Simulation summary

cubic CdSc2Se4 (space group Fd-3m, #227) by hybrid DFT (HSE06) → calculated least direct gap 1.36 eV
tetragonal SrAl2S4 (space group I-42d, #122) by r2SCAN+U, at the ground state's structure → estimated depth of Eu²⁺'s 5d level below the conduction band 0.59 eV
orthorhombic KSrP (space group Pnma, #62) by r2SCAN+U, at the ground state's structure → estimated depth of Eu²⁺'s 5d level below the conduction band 0.02 eV
NaCl-type ZrS by DFT (PBE) → magnetic moment 0.00 μB per atom
tetragonal NaAcS2 (space group I4_1/amd, #141) by DFT (PBEsol) → formation energy -1.83 eV per atom
Mg4PdO6 (space group C2/m) by DFT (r2SCAN) → formation energy -2.31 eV per atom
orthorhombic LiCrGeO4 (space group Pmc2_1, #26) by r2SCAN+U → calculated least direct gap 3.56 eV
MoS2: monolayer MoS2 with 1 H added and 3 Mo removed, structure 6d1972 by DFT (r2SCAN) → energy from the start -2.87 eV